Calculated properties

intermetallic Co₂PtCu₂ (C2/m)
functional: DFT-r2SCAN
remark: doubtful: the cell's symmetry or starting geometry may have kept it from a lower structure
length of lattice vector a: 4.440 Å
lattice constant b: 12.90 Å
unit-cell edge length c: 2.630 Å

manganese iron germanide (Mn₂FeGe) (P4/mmm), Cd_Mn, 1-in-16 replacement
functional: DFT-PBEsol
length of lattice vector a: 3.654 Å
unit-cell edge length c: 3.574 Å
avg. dopant–NN distance (12 neighbors): 2.643 Å
relative change in mean atomic volume: 2.601 %

elpasolite K₂NaCuF₆, O_F, O doping level: 16.7%
functional: DFT-r2SCAN
length of lattice vector a: 8.220 Å
average distance from the impurity site to its closest neighbour: 1.870 Å
relative change in mean atomic volume: 1.490 %

intermetallic Sc₂ZnAl₃ (R3̄m), Hf_Sc, 1-in-8 replacement
functional: DFT-r2SCAN
length of lattice vector a: 5.329 Å
unit-cell edge length c: 12.77 Å
avg. dopant–NN distance (16 neighbors): 3.119 Å
relative change in mean atomic volume: -0.659 %

CaSc2O4 (Cmcm)
functional: DFT-HSE06
length of lattice vector a: 3.110 Å
lattice constant b: 10.27 Å
unit-cell edge length c: 10.36 Å
mass per unit volume: 3.893 g/cm³
average nearest-neighbour interatomic distance: 2.110 Å
average bond length from Sc to its 6 closest atoms: 2.131 Å
measured: CaSc2O4 (Pnma): density = 3.89 g/cm³

intermetallic NiCuZnAl (P4mm), Pb_Al, 1-in-8 replacement
functional: DFT-r2SCAN
length of lattice vector a: 2.940 Å
unit-cell edge length c: 5.799 Å
avg. dopant–NN distance (14 neighbors): 2.787 Å
relative change in mean atomic volume: 3.120 %

titanium tin platinum sulfide (TiSnPt₂S₈) (P2/m), Nb_Pt (site 1 of 2), 1-in-4 replacement
functional: r²SCAN+rVV10
length of lattice vector a: 6.173 Å
lattice constant b: 3.507 Å
unit-cell edge length c: 11.32 Å
avg. dopant–NN distance (6 neighbors): 2.504 Å
relative change in mean atomic volume: 2.088 %

yttrium scandium copper oxide (YScCu₂O₄) (P3̄m1), Ni_Cu, 1-in-8 replacement
functional: DFT-PBEsol
length of lattice vector a: 3.370 Å
unit-cell edge length c: 11.24 Å
avg. dopant–NN distance (2 neighbors): 1.774 Å
relative change in mean atomic volume: -0.040 %

Ti4C3O (R-3m)
functional: DFT-r2SCAN
length of lattice vector a: 3.067 Å
unit-cell edge length c: 29.92 Å

tantalum niobium silicide (TaNbSi) (Fmmm)
functional: DFT-r2SCAN
length of lattice vector a: 5.077 Å
lattice constant b: 8.733 Å
unit-cell edge length c: 8.744 Å

intermetallic Au₂CuSn₃ (C2/m)
functional: DFT-r2SCAN
length of lattice vector a: 13.07 Å
lattice constant b: 4.306 Å
unit-cell edge length c: 9.159 Å
mass per unit volume: 10.49 g/cm³
average nearest-neighbour interatomic distance: 2.701 Å
interaxial angle β in the conventional cell: 91.26 °

Ta2CrPd9 (P4/mmm)
functional: DFT-PBEsol
length of lattice vector a: 3.903 Å
unit-cell edge length c: 11.68 Å